Compound  Space group  Case  Theory  Remark  Result
ZrSiO4  I4_1/amd, No. 141  H_i, net spin 0 μB at charge +1 and 1 μB at charge 0  DD-r2SCAN  one charge is never the lowest (negative U); such values missed their lab check  photon energy of vertical emission on electron capture at charge +1, if radiative 0.33 eV; E_abs for electron photoemission to the conduction band from q = 0 (vertical) 2.22 eV; Eem for hole capture at q = 0 (vertical, if radiative) 5.46 eV; optical ionization energy (vertical) for hole detrapping from charge +1 7.35 eV
the reaction SiH2CH3* → SiHCH3* + H* on Si/Ti-terminated C54-TiSi2(131) (axes a < b < c)  -  -  harmonic transition-state theory on rev-vdW-DF2  this method missed its lab check on barriers  log10(k1/s⁻¹), forward step, T = 200 °C 10.3; log10(k1/s⁻¹), forward step, T = 300 °C 10.9; log10(k1/s⁻¹), forward step, T = 400 °C 11.3; log10 of the reverse rate constant in s⁻¹ at 300 °C, per site at unit coverages 9.9
2×1-reconstructed Si(001) surface with its top layer of Ge, otherwise clean  -  reaction CH2* → CH* + H* (decomposition of an adsorbed fragment; the group's H moves to a surface Ge atom that is two bonds from its site) bridging the two atoms of one dimer (Ge and Ge), 2.36 nm² cell  RPBE//r2SCAN+rVV10  not checked against measurements  total-energy change on reaction 1.37 eV; reaction energy (to the product, at the best site found) 1.23 eV
added nickel atom in densified amorphous SiO2  -  mean over cells' lowest sites  HSE06 on r2SCAN geometries  not checked against measurements; the glass is a bond-switching model  (2+/+) CTL above the VBM 2.77 eV; (+/0) CTL above the VBM 4.86 eV; (0/-) CTL above the VBM 5.59 eV
Sr- and Nb-codoped o-ZrO2 (Pca2₁), Sr at 3.12% and Nb at 6.25% of the cation sublattice  -  stress-free, one quasi-random Zr29Nb2SrO64 cell  r2SCAN+rVV10  -  calculated density 6.010 g/cm^3; effective polar phonon frequency ω_eff 298 cm-1
α-Al2O3  -  S_O, in its lowest form at each charge  hybrid DFT (HSE06)  not checked against measurements  formation energy relative to the unstrained crystal at -1.5% hydrostatic volume strain, defect charge 0 335 meV; formation energy relative to the unstrained crystal at +1.5% hydrostatic volume strain, defect charge 0 -327 meV; formation energy at -2% (001) biaxial strain relative to the unstrained crystal, q = 0 711 meV; formation energy at +2% (001) biaxial strain relative to the unstrained crystal, q = 0 -683 meV; E_form(ε = -1%) − E_form(ε = 0), uniaxial σ ∥ [100], q = 0, lowest-energy orientation 120 meV; E_form(ε = +1%) − E_form(ε = 0), uniaxial σ ∥ [100], q = 0, lowest-energy orientation -122 meV
C_Ga near the SiO2/GaN polar-face interfaces  -  3.7 Å into the GaN from interface 1, the Ga face, (0001), of GaN against SiO2  DFT (r2SCAN)  one site in one model; the same calculation in HSE06 missed its lab check  E(+1/0) − EV, with EV of GaN 2.09 eV
amorphous In-Ga-Zn oxide (In:Ga:Zn = 2:1:2)  -  O atom (neighbours Ga at 1.79 Å (which has 3 O), Zn at 1.91 Å (4 O), In at 2.15 Å (5 O); 2.91 Å from the defect) at an O vacancy with one H 3.8 Å away (charge 0; as H on metal; the missing O was bonded to 2 In and 1 Zn; the metals nearest to the vacant site are Zn at 1.6 Å, Ga at 1.8 Å, Zn at 2.2 Å, Zn at 3.1 Å and In at 3.1 Å)  DFT (r2SCAN)  a learned potential made the glass; this form is never the stable one in HSE06  Ns↑ − Ns↓ in the atom's PAW sphere 0.005 electrons; p-electron spin moment of the atom within its PAW sphere 0.063 electrons
near-interface V_Ga at Al2SiO5/GaN(0001)  -  1.5 Å into the GaN from interface 2, the N face, (000-1), of GaN against Al2SiO5, at a site bonded to 4 N  hybrid DFT (HSE06)  one site in one model; the defect moves or rebonds away from this site; includes a wider rearrangement of the stack; not converged with the cell's size; this method missed its lab check  effective correlation energy U_eff at charge state +3 0.82 eV; effective correlation energy U_eff at charge state +2 0.47 eV
one Ag atom adsorbed on the Ir(111) slab with an applied equibiaxial tensile strain of 1.5%  -  -  transition-state theory on PBEsol with r2SCAN+rVV10's prefactor  not checked against measurements; only a scale, as the barrier is under 3 kT  Γ_hop per path in the easiest direction at 250 °C 8.7e+10 s⁻¹; Γ_hop per path in the easiest direction at 400 °C 1.6e+11 s⁻¹
amorphous In-Ga-Zn oxide (In:Ga:Zn = 10:1:1)  -  In atom (with a share of the trapped electrons; neighbours O at 2.04, 2.29, 2.41 and 2.55 Å; nearest metal In at 2.98 Å; 2.51 Å from the defect) at interstitial H (charge -1; as a hydroxyl; nearest metals In at 2.5 Å, In at 2.6 Å, In at 2.7 Å, In at 2.7 Å and In at 3.0 Å)  HSE06 ΔSCF on r2SCAN geometries  not checked against measurements; a learned potential made the glass; it may ionize in a larger cell; metals trap two of the electrons, and in HSE06 such forms are almost never as stable as charge +1; includes a lasting rearrangement of the glass; without the cell's charged background, about 0.2 eV higher per unit of positive charge  XPS chemical shift ΔEb of the In 3d level relative to its mean in the defect-free film -0.21 eV
diamond-cubic Ge  -  C_Ge–N_Ge center, in its lowest form at each charge  hybrid DFT (HSE06)  -  minimum principal component of the elastic dipole tensor, charge state -2, Fermi level at the valence band maximum (positive for expansion) -17.4 eV; middle principal elastic dipole moment at charge -2, Fermi level at VBM (sign convention: positive expands the crystal) -4.4 eV; maximum eigenvalue of the elastic dipole tensor Pij for q = -2 and EF = E_VBM (positive = expansive) 4.2 eV
unpassivated β-Ga2O3 (010) surface  -  etch step SOCl2(g) → Cl (on 2 Ga) + SOCl (on 1 Ga and 1 O) (SOCl2 breaking its S-Cl bond), 1.37 nm² cell  r2SCAN+rVV10  the surface is metastable, as it has a lower form; charges from the smooth valence density  overall Bader (AIM) charge on the atoms of gas-phase origin at the TS geometry -0.15 e; total QTAIM charge of the gas-derived atoms with the reaction products adsorbed 0.05 e
dissociation of adsorbed CH3CH2OH into CH3CHOH* and H* on Rh(111) bearing 1.3 hexafluoroacetylacetonate per nm²  -  1.57 nm² cell, hfac: hexafluoroacetylacetonate  RPBE//rev-vdW-DF2  the clean surface's cell may differ in width  ΔETS relative to the clean surface (gas-phase reference for both) -0.14 eV
pseudomorphic Si0.5Ge0.5/Si(001)  -  Ge atom (bonded to 1 H at 1.68 Å and 3 Si at 2.36 to 2.38 Å; bonded to the added H; 7.5 Å into the Si0.5Ge0.5 from the other interface) at interstitial H (charge +1; 8.3 Å into the Si0.5Ge0.5 from the interface) in a stack  HSE06 ΔSCF  atoms' shifts narrowly missed their lab check; one small model of the interface  Ge 2p core-level shift relative to the same atom in the defect-free structure 1.00 eV
gas-phase dissociation MgCpCl → MgCp + Cl  -  -  PBE0-D3(BJ)//ωB97X-D3(BJ)  not checked against measurements  BDE at 0 K 4.77 eV
gas-phase reaction of Co(CH2CHCH2)(CO)2 with CH4 giving the oxidative-addition product CoH(CH2CHCH2)(CH3)(CO)2  -  -  transition-state theory with Eckart tunneling on PW6B95-D3(BJ)//ωB97X-D3(BJ)  the same calculation in ωB97M-V missed its lab check on rates; may be far slower at low pressure  log10 k_HPL at 100 °C (k in cm³/molecule/s) -33.2; log10 k_HPL at 200 °C (k in cm³/molecule/s) -29.0; log10 k_HPL at 300 °C (k in cm³/molecule/s) -26.2; log10 k_HPL at 400 °C (k in cm³/molecule/s) -24.2
C on N's site near the interface of Al2O3 on GaN(0001)  -  6.1 Å into the GaN from interface 2, the N face, (000-1), of GaN against Al2O3  hybrid DFT (HSE06)  one site in one model; shallow levels aren't counted  q(EF = E_VBM), GaN 1 e; q(EF = E_CBM), GaN -1 e
w-AlN  -  Sc_Al–V_N center, charge -2, spin 1/2, about C1 symmetry, nucleus: N with 4 Al at 1.85 to 1.98 Å, 3.55 Å from the atom with the most spin  r2SCAN on HSE06 geometries  -  quadrupolar coupling constant CQ for nitrogen-14 -0.28 MHz; spin density integrated over the atom's Voronoi cell 0.051 electrons
Cu_Ga defect near the interface between amorphous Al2O3 and the amorphous InGa3Zn2O8 beneath it  -  0.4 Å into the amorphous InGa3Zn2O8 from interface 1, at a site bonded to 4 O, Fermi level at the VBM of amorphous InGa3Zn2O8, against fcc Cu and α-Ga  hybrid DFT (HSE06)  one site in one model; includes a wider rearrangement of the stack; a hybrid's energy for a metal is a doubtful reference; not checked against measurements  E^f (q = +1) 3.84 eV
A-La2O3  -  Sc_La, charge -1, spin 1/2, about Cs symmetry, nucleus: Sc with 4 O at 2.00 to 2.02 Å, part of the defect, 3.52 Å from the atom with the most spin  hybrid DFT (HSE06)  transition-metal guests' couplings missed their lab check; the cell is far too small for this state  ⁴⁵Sc HFC principal component Aii (smallest by absolute value) 10.7 MHz; intermediate-magnitude principal value of the ⁴⁵Sc hyperfine tensor 12.2 MHz; largest-magnitude principal value of the ⁴⁵Sc hyperfine tensor 12.3 MHz; core-polarization contribution to the ⁴⁵Sc isotropic hyperfine coupling constant -1.70 MHz
bare α-quartz SiO2(0001) with a siloxane-bridged termination  -  one impact of a neutral 25 eV H atom, incident along the normal, aimed at a point 0.1 Å from the highest Si atom, on a line that passes 1.57 Å from O at the top and 1.51 Å from O 0.1 Å below the top, slab at 0 K, at the moment of the greatest force on the projectile  r2SCAN+rVV10 on r2SCAN geometries  not checked against measurements; the pseudopotentials make the closest collision's repulsion too low; one trajectory, not a mean  potential energy V (zero for the slab at rest with the projectile far away) 23.66 eV
wet-etch step in which aqueous HF2⁻ breaks the Sn-O bond of the SnO2 cluster model SnF3-OSn(OH)3  -  3 further explicit waters, etchant at 1 mol/L, a path on which the metal first binds the new group  ωB97M-V/SMD//B3LYP-D4  this method missed its lab check; includes the metal's uptake of water; the metal may hold too few waters; forms with a further bridge, which can be much lower, were left out  Eel(product complex) − Eel(separated reactants) -296.7 kJ mol⁻¹
InMe3 adsorbed on β-Si3N4(10-10) with 4.5 NH2 and 4.5 NH per nm²  -  coverage 0.76 per nm², intact  r2SCAN+rVV10  not checked against measurements  adsorbate binding energy Eb (more negative = stronger binding) -1.27 eV